DFT results

Crystal, Symmetry, Case, Functional, Remark, Result
LaYO3, P3m1, "+4.5% biaxial strain in the (10-10) plane, other dimensions held", r2SCAN meta-GGA, -, energy difference ΔE with respect to the unstrained lattice 45.18 meV/atom; mean in-plane stress σ∥ (positive = tensile) 9.950 GPa
siderite (FeCO₃), R3̄c, -3% uniaxial strain along [1-100], DFT (PBEsol), -, magnetization M 0.80 μB/atom
NiAl2, Fm-3m, -, r2SCAN meta-GGA, without LO-TO splitting, highest Γ-point phonon frequency 319 cm⁻¹
RbBi2, Fd-3m, -, r2SCAN meta-GGA, "doubtful: the k-mesh, or the interpolation on it, may be too coarse", electronic DOS in a window of about ±0.2 eV centered on the Fermi energy 0.637 states/eV per atom